Calculated properties

compound, space group, functional, result
Ge1 Mo1 Ni1, "Imma, #74", hybrid DFT (HSE06), N(E) within ~0.2 eV of EF 0.350 states/eV per atom
Hf1 P2 Sn3 Zr4, "Fmmm, #69", DFT-PBEsol, N(E) within ~0.2 eV of EF 0.843 states/eV per atom
Ni1 Pd1 Sn2, "P4/mmm, #123", DFT (r2SCAN), N(E) within ~0.2 eV of EF 0.492 states/eV per atom; avg. Fermi velocity vF 6.406 10⁵ m/s; ħω_p (directional average) 6.511 eV; intraband plasma energy for polarisation parallel to the basal plane 6.447 eV; Drude plasma energy ħω_p along the c axis 6.638 eV; direction-averaged ρλ 9.809 10⁻¹⁶ Ω m²
Ca1 Rh1 Si1, "P4/nmm, #129", BLYP, N(E) within ~0.2 eV of EF 0.558 states/eV per atom